crystal & system & functional & remark & result \\
\hline
bare copper(111) & reaction Ru(EtCp)2 → Ru(EtCp)* + EtCp* (Ru(EtCp)2 = bis(ethylcyclopentadienyl)ruthenium) at a full inhibitor layer of (dimethylamino)dimethyl(octyl)silane (bound by SiMe2(nOct)(NMe2) → SiC12H28N* + ½ H2; 1.3 per nm²), lateral cell area: 1.48 nm² & rev-vdW-DF2//r²SCAN+rVV10 & not checked against measurements; a surface atom is drawn up, over an unknown barrier; from a constrained structure, not a true saddle & transition-state energy referenced to the reactants at infinite separation 3.03 eV; barrier height measured from the adsorbed state 3.70 eV \\
methylated amorphous SiO$_{2}$ with 2.8 × 10¹⁴ Si-CH$_{3}$/cm² and 1.4 × 10¹⁴ OH/cm² (SiOCH model) & reaction O-[C3H9Si]* + TiI4 → O-TiI3* + [C3H9Si]I at a full inhibitor layer of (dimethylamino)trimethylsilane (bound by SiMe3(NMe2) + H* → SiC3H9* + C2H7N; 0.7 per nm²), lateral cell area: 1.45 nm² & HSE06-D3(BJ)//r²SCAN+rVV10 & not checked against measurements; one patch of a glass that a learned potential made; the slab may have a lower form & transition-state energy referenced to the reactants at infinite separation 1.28 eV; barrier height measured from the adsorbed state 2.23 eV; reaction energy from the separated reactants to the adsorbed products -0.89 eV; reaction energy between isolated reactants and isolated products -0.26 eV \\
amorphous Al$_{2}$O$_{3}$ surface with an OH density of 7.2 nm⁻² & reaction O-[C4H11Si]* + MoO2Cl2 → O-MoOCl2(O[C4H11Si])* at a full inhibitor layer of butylsilane (bound by SiH3(nBu) + H* → SiC4H11* + H2; 2.7 per nm²), lateral cell area: 1.11 nm² & HSE06-D3(BJ)//r²SCAN+rVV10 & not checked against measurements; from a constrained structure, not a true saddle; one patch of a glass that a learned potential made; the slab has a lower form & transition-state energy referenced to the reactants at infinite separation -0.09 eV; barrier height measured from the adsorbed state 0.82 eV \\
bare Ru(0001) & reaction [C8H20NSi]* + HfCp(NMe2)3 → NMe2* + [C8H20NSi]Hf(C5H5)(NMe2)2* (HfCp(NMe2)3 = (cyclopentadienyl)tris(dimethylamido)hafnium) at a full inhibitor layer of butyl(dimethylamino)dimethylsilane (bound by SiMe2(nBu)(NMe2) → SiC8H20N* + ½ H2; 1.9 per nm²), 1.57 nm² cell & optB88-vdW//r²SCAN+rVV10 & not checked against measurements; from a constrained structure, not a true saddle & transition-state energy referenced to the reactants at infinite separation 1.86 eV; barrier height measured from the adsorbed state 2.89 eV \\